First-principles data

Q: What does r2SCAN meta-GGA give for the (110) surface of MnCo2Al3 (P4/mmm) (8.0 Å film) (remark: doubtful)?
A: The surface energy is 2.07 J/m².

Task: estimate the r2SCAN+D3(BJ) result for Bi4Si3O12 (I-43d).
Answer: ΔE_f -2.21 eV/atom

Task: estimate the r2SCAN meta-GGA result for N replacing S (site 2 of 3) in KCeSiS4 (P2_1/m, monoclinic) (with 6.25% nitrogen).
Answer: M_tot per cell 3 μ_B and maximum local spin moment 0.949 μ_B

Q: What does vdW-DF2 give for the (010) surface of GaAlS3 (Pnma) (5.3 Å film)?
A: The conduction band minimum below the vacuum level is 4.61 eV.

Q: What does r2SCAN+SOC give for a neutral Pd vacancy defect in Y3PtPd2In3 (P31m, trigonal) (27 atoms per supercell)?
A: The average DOS within approximately ±0.4 eV of the Fermi level is 0.635 states/eV per atom.

Task: estimate the rSCAN result for RbGa2F7 (Cmmm, orthorhombic) (remark: doubtful: it includes the strain energy of another functional's geometry).
Answer: ΔE_f -2.89 eV/atom

Task: estimate the DD-r2SCANH result for NaGaGeS4 (I-4, tetragonal).
Answer: computed largest E_g near the Fermi energy 4.777 eV and computed HOMO-LUMO energy gap ΔE_HL 4.777 eV

Q: What does r2SCAN+D3(BJ) give for a neutral S vacancy defect (site 4 of 6) in NbW3S6Te2 (Cm, monoclinic) (24 atoms per supercell)?
A: The average DOS within approximately ±0.4 eV of the Fermi level is 0.348 states/eV per atom.

Q: What does DFT (PBEsol) give for Mg12S10TeSe (C2, monoclinic) (remark: doubtful)?
A: The hole effective mass (harmonic mean over directions) is 0.857 mₑ.

Q: What does DFT (PBEsol) give for Al3Ga2N3As2 (C2, monoclinic) (remark: doubtful)?
A: The hole effective mass (harmonic mean over directions) is 2.368 mₑ.

Task: estimate the DFT (PBEsol) result for P replacing N in In3NAsSb (Imm2, orthorhombic) (site fraction 1/5) (remark: doubtful: it relaxed to a cell whose proportions differ from the given one's by over 8%).
Answer: average DOS within approximately ±0.4 eV of the Fermi level 0.216 states/eV per atom

Task: estimate the DFT (PBEsol) result for the (101) surface of K2OsO2Cl4 (I4/mmm) (16.3 Å film).
Answer: ionisation energy 5.91 eV